cubic F$_{6}$K$_{2}$LiRh (Fm$\bar{3}$m); r²SCAN; formation energy from the elements: -2.7 eV/atom
trigonal CoFe$_{3}$IrPd (P3m1); PET-OMat-S (machine-learned potential); formation energy from the elements: 0.1 eV/atom
trigonal Pd$_{3}$SSe$_{4}$Te (P3m1); r²SCAN (remark: doubtful: it includes the strain energy of another functional's geometry); formation energy from the elements: -0.3 eV/atom
NiVGe (I4/mmm); DFT-LDA; formation energy from the elements: -0.3 eV/atom
monoclinic CoHf$_{3}$IrSi$_{4}$ (Cm); PET-OMat-S (machine-learned potential); formation energy from the elements: -0.8 eV/atom
monoclinic Mo$_{2}$Se$_{3}$Te (Cm); optB88-vdW (remark: doubtful: it includes the strain energy of another functional's geometry); formation energy from the elements: -0.5 eV/atom
tetragonal Cu$_{4}$Ni$_{4}$Ru (I4/mmm); r²SCAN; formation energy from the elements: 0.1 eV/atom
Co6NiSn2Si2 (P3m1); SevenNet-l3i5 (machine-learned potential); formation energy from the elements: -0.2 eV/atom
hexagonal Ni$_{7}$V (P$\bar{6}$m2); HSE; formation energy from the elements: 0.1 eV/atom
cubic H$_{6}$LiNa$_{2}$V (Fm$\bar{3}$m); GGA-PBEsol; formation energy from the elements: -0.1 eV/atom
trigonal Mo$_{2}$Se$_{8}$Zr (P$\bar{3}$m1); DFT-LDA; formation energy from the elements: -0.2 eV/atom
WSn2PtS8 (P2/m); r²SCAN+rVV10; formation energy from the elements: -0.5 eV/atom
InAl3PSb3 (R3m); r²SCAN; formation energy from the elements: -0.3 eV/atom
CdSiAs2 (Amm2); GGA-PBEsol; formation energy from the elements: 0.0 eV/atom [experiment: CdSiAs2 (I-42d): formation enthalpy = -74.5 kJ/mol, or -0.193 eV/atom]
tetragonal FeMnNi$_{9}$Pt (P4mm); PET-OMat-S (machine-learned potential); formation energy from the elements: -0.1 eV/atom
trigonal S$_{2}$TaTe$_{2}$Zr (P3m1); DFT-LDA (remark: doubtful: it includes the strain energy of another functional's geometry); formation energy from the elements: -1.0 eV/atom
tetragonal NiOs$_{2}$PdSn$_{4}$Ta$_{4}$ (I$\bar{4}$); GGA-PBEsol; formation energy from the elements: -0.2 eV/atom
monoclinic Ag$_{2}$CdS$_{3}$SiTe (Pc); HSE; formation energy from the elements: -0.5 eV/atom
monoclinic Au$_{6}$In$_{2}$Sb (C2/m); SG4 (remark: doubtful: it includes the strain energy of another functional's geometry); formation energy from the elements: -0.1 eV/atom
lead hafnium niobium oxide (Pb2HfNbO6) (Fm-3m); r²SCAN; formation energy from the elements: -2.4 eV/atom
trigonal CdGa$_{2}$La$_{2}$Zn (P$\bar{3}$m1); MACE-MPA-0 (machine-learned potential); formation energy from the elements: -0.5 eV/atom
tetragonal AlGe$_{4}$La$_{2}$Li$_{3}$ (P$\bar{4}$m2); SCAN+rVV10 (remark: doubtful: it includes the strain energy of another functional's geometry); formation energy from the elements: -0.7 eV/atom
trigonal Mo$_{2}$O$_{8}$W (P$\bar{3}$m1); r²SCAN+rVV10; formation energy from the elements: -2.1 eV/atom
orthorhombic Fe$_{2}$Ru$_{5}$Si (Pbam); HSE (remark: not the ground state); formation energy from the elements: -0.2 eV/atom